First-principles data

gas-phase dissociation SiH2(py)⁻ → SiH(py)⁻ + H, py: pyridine; ωB97M-V//ωB97X-D3(BJ) (remark: not checked against measurements; spin-contaminated); dissociation energy at 0 K 3.10 eV
gas-phase dissociation BH(AsH3)⁻ (rearranged) → B(AsH3) + H⁻; ωB97M-V//ωB97X-D3(BJ) (remark: not checked against measurements); dissociation energy at 0 K 6.63 eV
GeH2Br2⁻(g) → GeHBr2(g) + H⁻(g); ωB97M-V//ωB97X-D3(BJ) (remark: not checked against measurements); dissociation energy at 0 K 3.80 eV
gas-phase dissociation SeCl(OEt)⁺ → Se(OEt) + Cl⁺; ωB97M-V//ωB97X-D3(BJ) (remark: not checked against measurements); dissociation energy at 0 K 7.07 eV
gas-phase dissociation nOctSH⁺ → CH3CH2CH2CH2CH2CH2CH2⁺ (rearranged) + CH2SH, parent molecule: 1-octanethiol; ωB97M-V//ωB97X-D3(BJ) (remark: not checked against measurements); dissociation energy at 0 K 1.58 eV
dissociation of gaseous C6F6⁺ into C6F5 and F⁺, parent molecule: hexafluorobenzene; ωB97M-V//ωB97X-D3(BJ) (remark: not checked against measurements); dissociation energy at 0 K 13.06 eV
gas-phase dissociation GaH2(NHMe)⁻ → GaH2 + NHMe⁻; ωB97M-V//ωB97X-D3(BJ) (remark: not checked against measurements; the ion is at best metastable); dissociation energy at 0 K 3.11 eV
gas-phase dissociation BBr3(NCMe)⁻ → BBr2(NCMe)⁻ + Br, NCMe: acetonitrile; ωB97M-V//ωB97X-D3(BJ) (remark: not checked against measurements); dissociation energy at 0 K 2.62 eV